{"formula": "bare NiSi(010), in the setting Pnma, whose b is the shortest axis", "case": "Br atom (in Br3Si; bonded to Si, and to Ni of the surface) of reacted SiBr4 (split into Br3Si (on Ni and Si) and Br (on Si)), coverage 0.89 per nm²", "xc": "r2SCAN on r2SCAN+rVV10 geometries", "remark": "the thin slab distorts; the surface is metastable, as it has a lower form; other products may be lower", "Br Bader charge (ground state) [e]": -0.59, "QTAIM charge of Br in the presence of the core hole, including the hole's charge [e]": -0.03, "Bader electrons gained by the adsorbate upon core-hole creation (overestimates the charge transfer)": 0.60}
{"formula": "bare Si(100) p(2×2) surface with tilted dimers", "case": "Br atom (in Br3Ti; bonded to Ti) of reacted TiBr4 (split into Br3Ti (on Si) and Br (on Si)), 0.85 nm⁻² coverage", "xc": "r2SCAN on r2SCAN+rVV10 geometries", "remark": "other products may be lower; less sure, as electrons probably drifted into a level that the hole pulls down", "QTAIM charge of Br in the presence of the core hole, including the hole's charge [e]": 0.11, "Bader electrons gained by the adsorbate upon core-hole creation (overestimates the charge transfer)": 0.50}